First-principles data

MS-PBEl run on Au₅O₂Rb₇ in Immm, F_O defect, 1 in 4 (remark: doubtful: it includes the strain energy of another functional's geometry) finished: substitution energy = -0.81 eV
r2SCAN meta-GGA run on AlGdO₃ perovskite in Pnma, Ge_Al defect, 1 in 8 (remark: doubtful: it includes the strain energy of another functional's geometry) finished: substitution energy = 6.83 eV
HSE06 hybrid DFT run on Co₂Si₂Zr in I4/mmm, Cd_Zr defect, 1 in 5 (remark: doubtful: it includes the strain energy of another functional's geometry) finished: substitution energy = 3.81 eV
DFT (PBEsol) run on beta-LiPb in Pm-3m, Ag substituting for Pb, 1 in 16 (remark: doubtful) finished: substitution energy = 0.34 eV